When KScSe2 (space group R-3m) (on the lattice of KScS2) is calculated with r²SCAN+D3(BJ)-ATM (remark: without LO-TO splitting), the highest optical phonon frequency at Γ is 318 cm⁻¹.

We ran HSE on Rh4AgLi (space group Pmmm) (+2.4% shear strain between [010] and [001]) and found that its lowest zone-center optical phonon frequency (negative if imaginary) is 74.71 cm⁻¹.

When SrZn5 (space group P6/mmm) is calculated with HSE, the lowest zone-center optical phonon frequency (negative if imaginary) is 86.55 cm⁻¹.

When La2InN (space group P6_3/mmc) is calculated with LAK, the electronic density of states near the Fermi level (within about 0.2 eV) is 1.067 states/eV per atom.